DFT results

RPBE ΔSCF on r2SCAN+rVV10 geometries run on uncovered (111) face of copper, Sc atom (bonded to H and 11 C, and to Cu of the surface) of intact adsorbed ScCp3, coverage 1.14 per nm² (remark: not checked against measurements; partly dissociated, with a bond stretched by over 18%; less sure for a transition metal in a compound) finished: core-level Sc 2p3/2 binding-energy shift (relative to Sc bonded to 15 C in gaseous ScCp3, after adding the adsorbate-free surface's work function) = -1.52 eV